Within HSE06 on r²SCAN+rVV10 geometries, a slab model of the orthorhombic Pca21 Hf0.5Zr0.5O2 (011) surface (free-standing, 6 cation layers) (polar c axis, alternating Hf/Zr planes, (1×2) surface cell, 1 O²⁻ added to the positive face and as many removed from the negative face per 75 Å²) (remark: not checked against measurements; the bare film is only metastable) is found to have a reaction energy per pair of charges placed on the surfaces, relative to the clean slab (negative if favourable) of -2.081 eV and a change in ionization potential relative to the bare film (from the bulk VBM, averaged over both surfaces) of -0.67 eV.
Within HSE06 on r²SCAN+rVV10 geometries, an unsupported (001) nanosheet comprising 6 cationic layers of t-ZrO2 (P42/nmc) (Miller indices referred to a 3.6 × 3.6 × 5.2 Å cell, 1 HCl adsorbed per 26 Å² surface cell on each side) (remark: not checked against measurements; the film left that phase as it relaxed, and what it became depends on the search; the bare film is only metastable) is found to have a mean HCl uptake energy per molecule, relative to the adsorbate-free film (negative if downhill) of -1.670 eV.